## Hf5In2(100) slab (No. 12), 18.9 Å thick
DFT-PBEsol results
mean distance to the nearest neighbour: 2.979 Å
distance between the film's outermost nuclei: 17.25 Å
shortest distance between two atoms: 2.890 Å

## CoPtNi2(100) slab (No. 139), 3.6 Å thick
DFT-PBEsol results
mean distance to the nearest neighbour: 2.419 Å
distance between the film's outermost nuclei: 1.924 Å
shortest distance between two atoms: 2.401 Å

## MnFe2Al3 (P4/mmm), (101) surface, 10.8 Å film
DFT-PBEsol results
mean distance to the nearest neighbour: 2.416 Å
distance between the film's outermost nuclei: 9.768 Å
shortest distance between two atoms: 2.358 Å

## BaScAuSe3 (P21/m), (010) surface, 10.2 Å film
DFT-HSE06 results
mean distance to the nearest neighbour: 2.649 Å
distance between the film's outermost nuclei: 10.62 Å
shortest distance between two atoms: 2.457 Å

## tetragonal silver indium selenide(110) slab, 6.4 Å thick
DFT-r2SCAN results
mean distance to the nearest neighbour: 2.558 Å
distance between the film's outermost nuclei: 5.036 Å
shortest distance between two atoms: 2.507 Å

## MnPSe4 (No. 12), two-dimensional (2D) nanosheet, 2L
rVV10 results
mean distance to the nearest neighbour: 2.471 Å
height between the outermost atoms: 8.802 Å
mean spacing of the layers: 5.936 Å

## Fe5AlSi4 (P4/mmm), (101) surface, 10.8 Å film
DFT-PBEsol results
mean distance to the nearest neighbour: 2.327 Å
distance between the film's outermost nuclei: 10.25 Å
shortest distance between two atoms: 2.256 Å

## SrMn2F6(010) slab (No. 12), 4.1 Å thick
DFT-HSE06 results
remark: not the ground state
mean distance to the nearest neighbour: 2.061 Å
distance between the film's outermost nuclei: 3.010 Å
shortest distance between two atoms: 1.965 Å

## Hf2TaC2N (P3m1), (11-20) surface, 6.4 Å film
DFT-r2SCAN results
mean distance to the nearest neighbour: 2.113 Å
distance between the film's outermost nuclei: 4.844 Å
shortest distance between two atoms: 2.040 Å

## Mg2Rh3Si(010) slab (No. 65), 12.7 Å thick
DFT-r2SCAN results
mean distance to the nearest neighbour: 2.547 Å
distance between the film's outermost nuclei: 11.02 Å
shortest distance between two atoms: 2.465 Å

## NiAgBi2 (P-3m1), (11-20) surface, 12.9 Å film
DFT-r2SCAN results
mean distance to the nearest neighbour: 2.691 Å
distance between the film's outermost nuclei: 10.86 Å
shortest distance between two atoms: 2.584 Å

## Y3AlSe2(001) slab (No. 71), 19.0 Å thick
DFT-r2SCAN results
mean distance to the nearest neighbour: 2.887 Å
distance between the film's outermost nuclei: 17.25 Å
shortest distance between two atoms: 2.845 Å

## PtGeSb (P21/c), (010) surface, 12.9 Å film
DFT-r2SCAN results
mean distance to the nearest neighbour: 2.519 Å
distance between the film's outermost nuclei: 11.47 Å
shortest distance between two atoms: 2.396 Å

## Zr6C2N (P42/mnm), (100) surface, 10.8 Å film
DFT-r2SCAN results
mean distance to the nearest neighbour: 2.252 Å
distance between the film's outermost nuclei: 9.948 Å
shortest distance between two atoms: 2.130 Å

## In2Ga2AlAs5(100) slab (No. 119), 8.2 Å thick
DFT-HSE06 results
mean distance to the nearest neighbour: 2.486 Å
distance between the film's outermost nuclei: 7.117 Å
shortest distance between two atoms: 2.427 Å

## SrZrPI(11-20) slab (No. 160), 4.0 Å thick
DFT-r2SCAN results
mean distance to the nearest neighbour: 2.731 Å
distance between the film's outermost nuclei: 3.093 Å
shortest distance between two atoms: 2.528 Å

## V2Pd5(110) slab (No. 15), 8.7 Å thick
DFT-r2SCAN results
mean distance to the nearest neighbour: 2.588 Å
distance between the film's outermost nuclei: 7.978 Å
shortest distance between two atoms: 2.491 Å

## AuSnAs(100) slab (No. 5), 16.7 Å thick
DFT-r2SCAN results
mean distance to the nearest neighbour: 2.550 Å
distance between the film's outermost nuclei: 15.19 Å
shortest distance between two atoms: 2.464 Å

## Mg2La3Ag(101) slab (No. 123), 11.0 Å thick
DFT-r2SCAN results
mean distance to the nearest neighbour: 3.247 Å
distance between the film's outermost nuclei: 10.02 Å
shortest distance between two atoms: 3.106 Å

## BaPdGe3, (100)-oriented film, approx. thickness 9 Å, Pt instead of the outermost Pd
DFT-PBEsol results
mean distance to the nearest neighbour: 2.666 Å
height between the outermost atoms: 6.947 Å
distance from a replaced site to the nearest atom of the rest of the film: 2.437 Å

## SrGeTeO6 (P312), (11-20) surface, 10.2 Å film
DFT-HSE06 results
mean distance to the nearest neighbour: 1.917 Å
distance between the film's outermost nuclei: 9.798 Å
shortest distance between two atoms: 1.679 Å

## SrNi2F6 (P-31m), (11-20) surface, 7.8 Å film
DFT-HSE06 results
mean distance to the nearest neighbour: 2.012 Å
distance between the film's outermost nuclei: 6.928 Å
shortest distance between two atoms: 1.910 Å

## Sc2TiZn6(10-10) slab (No. 191), 12.8 Å thick
DFT-r2SCAN results
mean distance to the nearest neighbour: 2.605 Å
distance between the film's outermost nuclei: 10.72 Å
shortest distance between two atoms: 2.443 Å

## VBiO3(100) slab (No. 62), 11.2 Å thick
DFT-r2SCAN results
mean distance to the nearest neighbour: 2.010 Å
distance between the film's outermost nuclei: 10.40 Å
shortest distance between two atoms: 1.809 Å

## zinc metastannate(010) slab (No. 30), 15.6 Å thick
DFT-HSE06 results
mean distance to the nearest neighbour: 2.019 Å
distance between the film's outermost nuclei: 13.97 Å
shortest distance between two atoms: 1.932 Å

## Ni4AgAl5(110) slab (No. 123), 8.1 Å thick
DFT-r2SCAN results
mean distance to the nearest neighbour: 2.460 Å
distance between the film's outermost nuclei: 6.273 Å
shortest distance between two atoms: 2.367 Å

## MgBi2O4(010) slab (No. 12), 8.4 Å thick
DFT-HSE06 results
mean distance to the nearest neighbour: 2.008 Å
distance between the film's outermost nuclei: 6.670 Å
shortest distance between two atoms: 1.917 Å

## cerium disulfide(100) slab (No. 129), 16.0 Å thick
DFT-r2SCAN results
mean distance to the nearest neighbour: 2.754 Å
distance between the film's outermost nuclei: 16.99 Å
shortest distance between two atoms: 2.585 Å

## Ti3Cu4Ge2(10-10) slab (No. 189), 10.6 Å thick
DFT-r2SCAN results
mean distance to the nearest neighbour: 2.441 Å
distance between the film's outermost nuclei: 9.278 Å
shortest distance between two atoms: 2.379 Å

## Sc7Co2S2(010) slab (No. 44), 6.8 Å thick
DFT-r2SCAN results
mean distance to the nearest neighbour: 2.485 Å
distance between the film's outermost nuclei: 5.371 Å
shortest distance between two atoms: 2.369 Å

## Sc2RuAl3(10-10) slab (No. 194), 4.6 Å thick
DFT-r2SCAN results
mean distance to the nearest neighbour: 2.724 Å
distance between the film's outermost nuclei: 3.193 Å
shortest distance between two atoms: 2.605 Å

## In2Ga3AsSb4(11-20) slab (No. 160), 4.4 Å thick
DFT-r2SCAN results
mean distance to the nearest neighbour: 2.589 Å
distance between the film's outermost nuclei: 3.125 Å
shortest distance between two atoms: 2.422 Å